DFT results

* RbMn3O6 [C2/m], species: O2: a search for the first reaction (r²SCAN), in part estimated by learned potentials negative of the reaction energy for O2 uptake 2.15 eV per molecule, first-step gravimetric O2 capacity 2.5 %
* Rb2Mn3Se4 [Ibam]: a test of r²SCAN's magnetic order (no splitting calculated) HSE06 mean altermagnetic band splitting 0.000 eV
* Zn2SiS4 [Fd-3m]: HSE06 magnetization M 0.00 μB per atom
* BaNi2F6 [Pnma]: r²SCAN+U formation enthalpy -2.93 eV per atom
* La2ScMoO6 [P2_1/c]: r²SCAN maximum magnetic moment on an individual atom 1.58 Bohr magnetons, min(E_non-FM) − EFM -14.7 meV per magnetic atom
* FeCrO3(PO4) [P1], element: Li: r²SCAN+U average Li insertion potential 3.96 V, gravimetric capacity when filled with Li 104 mAh/g
* RuOCl2·2H2O [C2/m]: r²SCAN+rVV10 calculated Eg 0.92 eV
* NaBa2N [P6_3/mmc]: r²SCAN mass density 3.53 g cm⁻³, energy relative to competing phases 8 meV per atom, cohesive energy 2.92 eV per atom, electronic DOS g(EF) 0.51 per eV per atom
* hexagonal rubidium arsenide, no spin: PBE average volume per atom 44.9 A^3/atom
* VFe3 [Fm-3m]: r²SCAN magnetization M 1.36 μB per atom
* CsUSe3 [Pm-3m]: r²SCAN+rVV10 magnetization M 0.00 μB per atom
* Zr3Ti2SiAs2 [Cmcm]: r²SCAN mass density 6.41 g cm⁻³, cohesive energy 5.63 eV per atom, electronic DOS g(EF) 0.689 per eV per atom
* C3H4Se2 [P-1]: r²SCAN+rVV10 magnetization M 0.00 μB per atom
* Nb3Sb [Pm-3n]: r²SCAN magnetization M 0.00 μB per atom
* CuFe2O6 [P312]: r²SCAN maximum magnetic moment on an individual atom 2.93 Bohr magnetons, magnetization 0.00 T, min(E_non-FM) − EFM -2 meV per magnetic atom
* Tb2PdTl [Fm-3m]: PBE average volume per atom 24.9 A^3/atom
* iron(III) tantalate [I4_1md]: HSE06 calculated Eg 3.51 eV
* NiWN2 [P-6m2]: PBE incompressibility 248 GPa
* La2PtCuSb4 [I-42m], no spin: r²SCAN formation enthalpy -0.86 eV per atom
* Th3ON3Br [Cmcm]: r²SCAN+rVV10 magnetization M 0.00 μB per atom
* LuY2BiO6 [R3]: HSE06 calculated smallest valence-to-conduction band separation at the same k-point 4.38 eV, mass density 7.42 g cm⁻³
* potassium pentavanadate [P31m]: r²SCAN+U magnetization M 0.00 μB per atom
* KAs2 [C2/m]: r²SCAN+rVV10 calculated smallest valence-to-conduction band separation at the same k-point 1.16 eV
* Cs4Hf3Se14 [C2/c]: HSE06 calculated smallest valence-to-conduction band separation at the same k-point 2.49 eV
* CeMg8Zn [Cm]: r²SCAN average volume per atom 22.5 A^3/atom
* CoBe4Ga [F-43m]: r²SCAN magnetization M 0.00 μB per atom
* lanthanum lutetium oxide [R3c]: r²SCAN (remark: without LO-TO splitting) highest optical phonon frequency at Γ 634 1/cm
* Cu8B24S13 [P1]: r²SCANh energy relative to competing phases 36 meV per atom
* Cr3CP [Cmcm]: r²SCAN elastic shear modulus 96 GPa, elastic modulus 237 GPa
* NaMnCl3 [I-4]: r²SCAN+U maximal altermagnetic spin-splitting energy 0.36 eV, average altermagnetic spin splitting 0.067 eV, stabilization energy of the best altermagnetic state over the best non-altermagnetic state 1.3 meV per magnetic atom
* Ba3TiTc2O9 [P4/mmm]: r²SCAN formation enthalpy -2.75 eV per atom
* Mg2TiO3(TeO3) [R-3]: r²SCAN+rVV10 calculated Eg 3.71 eV